formula  system  functional  remark  BE(Br 3d5/2) relative to the Fermi edge with single-line experimental calibration [eV]
Ru(0001)-p(2×2)-O (θ = 1/4, hcp sites)  Br atom (in Br3Ti; bonded to Ti, and to 3 Ru of the surface) of reacted TiBr4 (split into Br3Ti (on O and Ru) and Br (on Ru)), coverage 0.99 per nm²  r2SCAN ΔSCF on r2SCAN+rVV10 geometries  its lab check passed, but had no case like this; other products may be lower  69.41